Compound  Space group  Functional  Bulk modulus [GPa]
LiGaGe  F-43m  PET-OMat-S (machine-learned potential)  48
Hg$_4$ZnTe$_5$  Imm2, #44  LDA  49
Cd$_2$HgZnS$_4$  Amm2, #38  GGA-PBEsol  64
ZnCd$_3$TeSe$_2$S  Cm, #8  PET-OMAD-S (machine-learned potential)  52
KMgZn$_3$AsO$_3$  Amm2, #38  SevenNet-0 (machine-learned potential)  59
Hf$_2$Sn$_2$SeS$_7$  P1, #1  MACE-MPA-0 (machine-learned potential)  68
ZnTiO3  C2/m  MACE-MPA-0+D3(BJ) (machine-learned potential)  123
AlInGaAs$_3$  P1, #1  PET-OMat-S+D3(BJ) (machine-learned potential)  64